Calculated properties

DD-PBE0 on HSE06 geometries gives F on O's site next to interstitial H in theta-Al2O3 [C2/m] (charge +1, spin 1/2, on the O site with 3 Al at a mean 1.83 Å, about C1 symmetry, nucleus: Al with 3 O at 1.73 to 1.77 Å, 1 F at 1.86 Å and 1 H at 1.98 Å, 1.98 Å from the atom with the most spin) (remark: this charge is never the stable one) an e²qQ/h of ²⁷Al of 14.2 MHz and a spin density integrated over the atom's Voronoi cell of 0.045 electrons.
PBEsol on HSE06 geometries gives B_{Al}-O_{N} in wurtzite AlN [P63mc] (charge 0, spin 1/2, about Cs symmetry, nucleus: Al with 4 N at 1.89 to 1.92 Å, 3.11 Å from the atom with the most spin, mean of 2 alike) an e²qQ/h of ²⁷Al of 1.81 MHz and a spin density integrated over the atom's Voronoi cell of 0.015 electrons.